Simulation summary

1. the reaction HCOOH* → HCOO* + H* on Ru(0001) precovered with 1.9 (MeCp) per nm², 1.59 nm² cell: rev-vdW-DF2 (remark: this method missed its lab check on clean surfaces' barriers; the clean surface's cell may differ in width) change in apparent activation energy relative to the clean surface, both measured from the gas phase -0.05 eV